Computed values

## cubic W<sub>3</sub>Ta (Pm-3n, no. 223), (110) plane strained biaxially by -1%
PET-OMAD-S (machine-learned potential) results
volume: 16 Å³/atom

## monoclinic W<sub>4</sub>S<sub>5</sub>Se<sub>3</sub> (Pm, no. 6), Pm ordering, 45% unlike pairs
GFN1-xTB (tight binding) results
configurational energy relative to the ordered Pm structure containing 35% unlike pairs: -0.566 meV/atom

## tetragonal CdSnS<sub>2</sub> (P4/mmm, no. 123)
PBEsol results
remark: without LO-TO splitting
highest-frequency Γ mode without LO–TO splitting: 198 cm^-1

## Hf2CoPtSi4 (Pm)
LDA results
density of electronic states g(E) within roughly 0.2 eV on either side of the Fermi level: 0.419 states/eV per atom

## monoclinic Pb<sub>3</sub>Si<sub>3</sub>N<sub>8</sub> (Pm, no. 6), same cell size and shape as Ge<sub>3</sub>Si<sub>3</sub>N<sub>8</sub>
r2SCAN results
theoretical electronic band gap: 0.9 eV

## Hf4Sn2CN (P-3m1)
WC results
density of electronic states g(E) within roughly 0.2 eV on either side of the Fermi level: 0.351 states/eV per atom

## Ti4CN3 (C2/m)
PET-MAD-S 1.6 (machine-learned potential) results
VRH shear modulus G: 164.1 GPa
Young's modulus (Voigt–Reuss–Hill average): 405.3 GPa

## tetragonal BeTeO<sub>4</sub> (I-4, no. 82)
r2SCAN results
remark: doubtful
direction-averaged hole mass m<sub>h</sub> (harmonic mean): 2.402 mₑ

## rhombohedral Cu<sub>2</sub>SSe (R3m, no. 160)
PBE results
volume: 20 Å³/atom

## 2H-plumbous iodide
rev-vdW-DF2 results
unit cell dimension a: 4.572 Å
c: 7.019 Å
theoretical density: 6.025 g/cm^3
mean nearest-neighbor separation: 3.250 Å
shortest I–neighbor distance in the first coordination shell: 3.250 Å
largest I–ligand distance in the first coordination shell: 3.250 Å
experiment: a = 4.558, c = 6.986 Å (2H), density = 6.16 g/cm³ (2H)

## trigonal Sn<sub>2</sub>CuAg (P-3m1, no. 164)
PET-OMat-S (machine-learned potential) results
volume: 22 Å³/atom

## orthorhombic RuPdSi (Amm2, no. 38)
PBEsol results
density of electronic states g(E) within roughly 0.2 eV on either side of the Fermi level: 0.570 states/eV per atom